First-principles data

- V₄ZnGeC₂(112̄0) surface (space group P6̄m2), 7.3 Å film: HSE06 DOS near EF (about ±0.2 eV) 0.462 states/eV per atom
- ordered Cd₀.₈Hg₀.₂S₀.₈Te₀.₂ (space group Imm2): GGA-PBEsol average volume per atom 26.5 Å³ per atom
- ordered CaMgSi₀.₅Ge₀.₅ (space group Imma): LDA (remark: doubtful: it includes the strain energy of another functional's geometry) ΔH_mix relative to CaMgGe (P4/nmm) and CaMgSi (P4/nmm) 0.078 meV atom⁻¹
- NbV₃Cu₈ intermetallic (space group C2/m): r²SCAN average volume per atom 12.4 Å³ per atom
- TiV₂Mn intermetallic (space group Immm): MACE-MPA-0 (machine-learned potential) average volume per atom 13.4 Å³ per atom
- Ca₂HFBrCl (space group I2₁2₁2₁): r2SCAN+D3(BJ) (remark: doubtful) c-axis length 15.01 Å
- TaMo₃Se₇Te (space group P3m1), neutral interstitial O atom, 36-atom cell: v2-sregTM (remark: doubtful: the cells may differ in a second way, such as a distortion that only some of them made, so their differences needn't come from the stated change) DOS near EF (about ±0.4 eV) 0.254 states/eV per atom
- IrIn intermetallic (space group C2/m): GGA-PBEsol cell length a 13.05 Å, b-axis lattice constant 4.441 Å, c-axis length 7.414 Å, mass per unit volume 14.20 g/cc, average nearest-neighbor distance ⟨dNN⟩ 2.699 Å, cell angle beta (conventional cell) 123.3 °
- Te₂O₃F₂ (space group P1̄), nanosheet, 1 layer: LDA calculated smallest valence-to-conduction band gap at the same k-point 3.640 eV
- Zr2TiRh3 (space group Immm), neutral Zr interstitial, 36-atom cell, from the pure elements: r²SCAN formation enthalpy 4.51 eV
- PtGeTe (space group Pca2₁), neutral Pt on the Ge site, 24-atom cell, from the pure elements: rVV10 (remark: doubtful: it includes the strain energy of another functional's geometry) formation enthalpy 1.93 eV
- Hf₂Fe₂IrRhAlIn (space group I2₁2₁2₁): HSE06 ΔEf -0.51 eV per atom
- BaPt₂Zn₂ intermetallic (space group I4/mmm), (100) surface plane, 10.8 Å film: r2SCAN+SOC E_vac − EF 3.36 eV
- Nb₄W₃Mo₄ intermetallic, (110) slab, about 9 Å thick (on the ordered crystal's own axes), with Ta for the outermost W: HSE06 calculated energy gap 0.00 eV
- strontium scandium antimonide SrScSb (space group I4/mmm), Ti substituting for Sc, 1 in 10: HSE06 (remark: doubtful: it includes the strain energy of another functional's geometry) ΔE_sub -1.04 eV
- TaNb₈ intermetallic (space group I4/mmm): r²SCAN DOS near EF (about ±0.2 eV) 1.414 states/eV per atom